[r2SCAN+rVV10] unsupported (001) nanosheet of 6 cation layers taken from the Pbcn polymorph of TiO₂ (isostructural with α-PbO₂), 2×1 slab supercell, top and bottom each binding 3 H₂O per 50 Å² cell, (hkl) in the 4.5 × 5.5 × 4.9 Å setting (remark: the same calculation in HSE06 missed its lab check; sensitive to the arrangement of H; the k-mesh can miss a band edge): ionization energy (IE) from the bulk VBM to the mean vacuum level of the two faces = 6.59 eV
[DD-PBE0] O_i defect in amorphous In-Zn oxide, cation ratio In:Zn = 5:1, averaged over sites (remark: a learned potential made the glass; not checked against measurements; it may sooner change its charge at most sites; a lower hop is often missed): lowest single-hop barrier (charge -2, the spare oxide ion moves on) = 0.86 eV, lowest single-hop barrier (charge 0, the O-O bond passes to another pair of O) = 1.52 eV
[DFT (PBEsol)] isolated Re atom adsorbed on the clean α-Al₂O₃(0001) surface (remark: the same calculation in r2SCAN+rVV10 missed its lab check on metal adatoms): adsorption energy relative to the free atom (negative = bound) = -1.494 eV
[HSE06 hybrid DFT] V_O with added N near the a-Al₂O₃/a-In₃GaZn₂O₈ interface, d_int = 6.7 Å (in a-In₃GaZn₂O₈, from interface #2) (remark: one site in one model; its depth differs with its charge): M_tot (spin) for charge state +5 = 0.00 μ_B, shortest bond length of the N atom, to O, charge state +5 = 1.190 Å, IAO charge of the N atom, charge state +5 = 0.28 e
[HSE06 hybrid DFT] Ga vacancy plus added H near the amorphous HfO₂/amorphous InGaZnO₄ interface, d_int = 1.0 Å (in a-InGaZnO₄, from interface #1) (remark: one site in one model; includes a wider rearrangement of the stack; an unsure charge correction; not checked against measurements): binding energy E_b referenced to an isolated H atom, positive for a bound state, with the defect charge unchanged at +3 = 4.87 eV, binding energy E_b referenced to an isolated H atom, positive for a bound state, with the defect charge unchanged at +2 = 4.51 eV
[HSE06 hybrid DFT] F interstitial in low-density amorphous InGaZnO₄ (5.53 g/cm³), mean over 3 sites with 1 In + 1 Ga around the defect's anion, Fermi level at the conduction band minimum, against ½F2 (remark: a learned potential made the glass; not checked against measurements): energy of formation for charge state -1 = -3.32 eV
[r2SCAN on r2SCAN+rVV10 geometries] wurtzite ZnO(101̄0) hydroxylated to 3.0 terminal and 3.0 bridging OH plus 3.0 adsorbed H₂O per nm², F atom (in F6Mo; bonded to Mo; one of 3 alike) of reacted MoF6 (turned into F6MoO (with O from the slab, on Zn)), at a coverage of 0.75/nm² (remark: other products may be lower): atoms-in-molecules (AIM) charge on F in the ground state = -0.58 e, Q_Bader of F (final state, incl. core-hole charge) = 0.04 e, increase in the adsorbate's Bader electron population with the core hole (an overestimate of the charge transfer) = 0.25, range of initial-state F 1s core-level shifts among like atoms (max − min) = 0.10 eV
[DFT (PBEsol)] OH-terminated α-cristobalite SiO₂(101) with 4.9 single Si-OH groups per nm², band of the Si-O stretch of OH bonded to Hf and Si (one mode per cell) at the reacting site before the step O-HfI3* + H2S → O-HfI2(SH)* + HI (earlier: HfI4 binds at O-H and loses I as HI), cell covering 1.6 square nanometres: d_avg of the bonds involved in the stretching mode = 1.689 Å